{"formula": "hexagonal WC", "sg": "P-6m2, No. 187", "case": "WC-type, uniaxial tension along [10-11], other stress components relaxed", "xc": "GGA-PBEsol", "true stress at 13.8% tensile strain [GPa]": 48.9, "true stress at 15% tensile strain [GPa]": 47.2}
{"formula": "α-quartz SiO2(0001) with a geminal silanol surface concentration of 9.7 × 10¹⁴ cm⁻²", "case": "surface O atom (bonded to H and Si, and to Si of the adsorbate; donating an H bond to O; 0.1 Å above the adsorbate-free surface's top heavy atom) beside intact adsorbed SiCl2, coverage 0.70 × 10¹⁴ cm⁻²", "xc": "r2SCAN on r2SCAN+rVV10 geometries", "ground-state Bader charge of O [e]": -1.55, "q_Bader(O) with the core hole (hole charge included) [e]": -0.96}
{"formula": "slab model of the orthorhombic Pbcn Hf0.5Zr0.5O2 (100) surface (free-standing, 6 cation layers)", "case": "Miller indices referred to a 4.9 × 5.7 × 5.2 Å cell, alternating Hf and Zr planes, 1 O each replaced by 2 F per surface per 30 Å² cell", "xc": "LDA on r2SCAN+rVV10 geometries", "remark": "not checked against measurements", "surface formation energy (mean of both faces, relative to the crystal and free HF and H2O at 0 K) [J m-2]": 0.51, "excess energy over the bulk monoclinic (P21/c) polymorph and free HF and H2O molecules at 0 K [meV per cation]": 350.7, "polymorph energy of the bulk from which the slab was cut, measured from the monoclinic (P21/c) bulk [meV per cation]": 194.4, "magnitude of the vacuum-level step across the film [eV]": 0.00}
{"formula": "elementary step SiH4(ad) → SiH3(ad) + H(ad) on acac-modified Ir(211) (ligand density 1.6 nm⁻²)", "case": "1.82 nm² cell, acac: acetylacetonate", "xc": "harmonic transition-state theory on rev-vdW-DF2", "remark": "this method missed its lab check on clean surfaces' barriers; the layer rearranges into a lower form than its reference; it may split as it lands; the layer has a lower arrangement that the search missed; counts from the reactant's rearranged layer; the search may have missed a lower arrangement of the layer; the saddle is mainly another motion than the bond's breaking; further bonds break past the saddle", "200 °C forward rate constant, log10(k/s⁻¹)": 6.8, "300 °C forward rate constant, log10(k/s⁻¹)": 7.5, "400 °C forward rate constant, log10(k/s⁻¹)": 8.1}